DFT results

1. otherwise hydrogen-terminated 4H-SiC(0001) surface with steps one bilayer high, reaction SiH2Cl2(g) → SiHCl2* + H* (dissociative adsorption; SiHCl2 goes to the C atom and H to the Si atom) at an atom of a step's edge and a top atom bonded to it (bare C and bare Si), 2.62 nm² cell: transition-state theory on rev-vdW-DF2//r2SCAN+rVV10 (remark: r2SCAN+rVV10 missed its lab check on barriers) log₁₀ of the rate of crossing the barrier from the gas, per free site, in s⁻¹, at p = 1 Torr and T = 1100 °C 1.9, log₁₀ of the rate of crossing the barrier from the gas, per free site, in s⁻¹, at p = 1 Torr and T = 1350 °C 1.9, log₁₀ of the rate of crossing the barrier from the gas, per free site, in s⁻¹, at p = 1 Torr and T = 1600 °C 1.9, log10 of the rate coefficient in s⁻¹ for crossing the barrier out of the adsorbed state at 1100 °C 10.9, log10 of the rate coefficient in s⁻¹ for crossing the barrier out of the adsorbed state at 1350 °C 11.0, log10 of the rate coefficient in s⁻¹ for crossing the barrier out of the adsorbed state at 1600 °C 11.2
2. mono-H-terminated Si(100)-(2×1) (one H bonded to each dimer atom), etch step (*Si)2(*SiH)SiH + HCl(g) → (*Si)2SiHCl + *SiH2 (HCl breaking the Si-Si dimer bond), 1.18 nm² cell: transition-state theory on rev-vdW-DF2//r2SCAN+rVV10 (remark: r2SCAN+rVV10 missed its lab check on barriers) log10 of the rate per vacant site in s⁻¹ for barrier crossing from the gas phase, 1 Torr and 25 °C -15.0, log10 of the rate per vacant site in s⁻¹ for barrier crossing from the gas phase, 1 Torr and 250 °C -7.3, log10 of the rate per vacant site in s⁻¹ for barrier crossing from the gas phase, 1 Torr and 600 °C -3.0, log10 of the unimolecular rate constant in s⁻¹ at 25 °C, adsorbed state to transition state -8.6
3. low-cristobalite SiO<sub>2</sub>(101) with 4.9 single silanol groups per square nanometre, reaction O-SiH3* + N2H4 → O-SiH2(NHNH2)* + H2 (co-reactant's ligand exchange; following O-H* + SiH3(NiPr2) → O-SiH3* + HNiPr2; the grafted Si is bonded to one O of the surface), 1.63 nm² cell: transition-state theory on HSE06-D3(BJ)//r2SCAN+rVV10 (remark: r2SCAN+rVV10 missed its lab check on barriers; a higher saddle may lie on the way) log₁₀ of the rate of crossing the barrier from the gas, per free site, in s⁻¹, at p = 1 Torr and T = 100 °C -6.2, log₁₀ of the rate of crossing the barrier from the gas, per free site, in s⁻¹, at p = 1 Torr and T = 200 °C -4.9, log₁₀ of the rate of crossing the barrier from the gas, per free site, in s⁻¹, at p = 1 Torr and T = 300 °C -4.0, log₁₀ of the rate of crossing the barrier from the gas, per free site, in s⁻¹, at p = 1 Torr and T = 400 °C -3.4, log10 of the rate coefficient in s⁻¹ for crossing the barrier out of the adsorbed state at 100 °C -6.1, log10 of the rate coefficient in s⁻¹ for crossing the barrier out of the adsorbed state at 200 °C -2.3
4. (100) surface of Si<sub>0.5</sub>Ge<sub>0.5</sub> whose dimers each carry OH on silicon and H on germanium, on alternate sides of the row, etch step (*Ge)(*GeH)(*Si)Si(OH) + HCl(g) → (*Ge)(*GeH)SiCl(OH) + *SiH (HCl breaking the Si-Si back bond), at the Si that starts bonded to O at 1.66, Si at 2.36, Ge at 2.40 and Ge at 2.47 Å, whose 2.36 Å bond breaks, 1.22 nm² cell: transition-state theory on RPBE//r2SCAN+rVV10 (remark: r2SCAN+rVV10 missed its lab check on barriers; a lower path may exist; one random arrangement of the alloy) base-10 logarithm of the reaction rate in s⁻¹ per unoccupied site, starting from the gaseous reactant at 1 Torr and 25 °C -21.6, base-10 logarithm of the reaction rate in s⁻¹ per unoccupied site, starting from the gaseous reactant at 1 Torr and 250 °C -11.4, base-10 logarithm of the reaction rate in s⁻¹ per unoccupied site, starting from the gaseous reactant at 1 Torr and 600 °C -5.8, common logarithm of the rate coefficient in s⁻¹ for crossing the barrier from the adsorbed state at 25 °C -13.2
5. NH<sub>2</sub>/NH-terminated β-Si<sub>3</sub>N<sub>4</sub>(0001) (6.0 and 6.0 nm⁻², respectively), etch step (*N)2SiF2 + CH2F2(g) → (*N)SiF3 + *N(CH2F) (CH2F2 breaking the Si-N back bond; once the site has reacted with 1 HF; the site also has a dative bond to *NH2), 1.50 nm² cell: transition-state theory on r2SCAN+rVV10 (remark: this method missed its lab check on barriers) log10 of the rate per vacant site in s⁻¹ for barrier crossing from the gas phase, 1 Torr and 25 °C -39.1, log10 of the rate per vacant site in s⁻¹ for barrier crossing from the gas phase, 1 Torr and 250 °C -22.0, log10 of the rate per vacant site in s⁻¹ for barrier crossing from the gas phase, 1 Torr and 600 °C -12.6, log10 of the unimolecular rate constant in s⁻¹ at 25 °C, adsorbed state to transition state -34.7, log10 of the unimolecular rate constant in s⁻¹ at 250 °C, adsorbed state to transition state -15.1, log10 of the unimolecular rate constant in s⁻¹ at 600 °C, adsorbed state to transition state -4.7
6. hydroxylated (0001) surface of α-Al<sub>2</sub>O<sub>3</sub> with a bridging OH density of 15.3 nm⁻², reaction O-H* + B2H6 → O-B2H5* + H2 (first ligand exchange), 1.37 nm² cell: transition-state theory on rev-vdW-DF2//r2SCAN+rVV10 (remark: r2SCAN+rVV10 missed its lab check on barriers; a lower path may exist; other bonds change too) log₁₀ of the rate of crossing the barrier from the gas, per free site, in s⁻¹, at p = 1 Torr and T = 100 °C -14.6, log₁₀ of the rate of crossing the barrier from the gas, per free site, in s⁻¹, at p = 1 Torr and T = 200 °C -11.1, log₁₀ of the rate of crossing the barrier from the gas, per free site, in s⁻¹, at p = 1 Torr and T = 300 °C -8.8, log₁₀ of the rate of crossing the barrier from the gas, per free site, in s⁻¹, at p = 1 Torr and T = 400 °C -7.2
7. Ge(100)-2×1 with both atoms of every dimer capped by a single H, reaction Ge-H* + MoO2Cl2 → Ge-MoO2Cl* + HCl (ligand exchange on a hydrogen-ended surface), 1.28 nm² cell: transition-state theory on r2SCAN+rVV10 (remark: not checked against measurements) log₁₀ of the rate of crossing the barrier from the gas, per free site, in s⁻¹, at p = 1 Torr and T = 100 °C -7.5, log₁₀ of the rate of crossing the barrier from the gas, per free site, in s⁻¹, at p = 1 Torr and T = 200 °C -5.7, log₁₀ of the rate of crossing the barrier from the gas, per free site, in s⁻¹, at p = 1 Torr and T = 300 °C -4.4, log₁₀ of the rate of crossing the barrier from the gas, per free site, in s⁻¹, at p = 1 Torr and T = 400 °C -3.5, log10 of the rate coefficient in s⁻¹ for crossing the barrier out of the adsorbed state at 100 °C -1.3, log10 of the rate coefficient in s⁻¹ for crossing the barrier out of the adsorbed state at 200 °C 1.6
8. Ru(0001), with a quarter layer of O in hcp hollows (2×2), reaction NH3 → NH2* + H* (dissociative adsorption), 1.01 nm² cell: transition-state theory on rev-vdW-DF2//r2SCAN+rVV10 (remark: r2SCAN+rVV10 missed its lab check on barriers) log₁₀ of the rate of crossing the barrier from the gas, per free site, in s⁻¹, at p = 1 Torr and T = 400 °C 3.0, log10 of the rate coefficient in s⁻¹ for crossing the barrier out of the adsorbed state at 100 °C -5.3, log10 of the rate coefficient in s⁻¹ for crossing the barrier out of the adsorbed state at 200 °C -1.2, log10 of the rate coefficient in s⁻¹ for crossing the barrier out of the adsorbed state at 300 °C 1.4, log10 of the rate coefficient in s⁻¹ for crossing the barrier out of the adsorbed state at 400 °C 3.3